Simulation summary

InGaZnO4 (amorphous, quench rate = 270 K/ps), Zn atom (bonded to 4 O; 3.88 Å from the defect) at an O vacancy holding one H (charge -1; as H on metal; the missing O was bonded to 1 In, 1 Ga and 1 Zn; nearest metals Zn at 1.6 Å, In at 2.0 Å, Ga at 2.5 Å, Zn at 3.1 Å and Zn at 3.5 Å) by HSE06 on r2SCAN geometries (remark: such values missed their lab check; a learned potential made the glass; it may ionize in a larger cell; metals trap two of the electrons, and in HSE06 such forms are almost never as stable as charge +1; includes a lasting rearrangement of the glass; the sign means little, as η is near 1) → zinc-67 quadrupolar coupling C_Q 30.1 MHz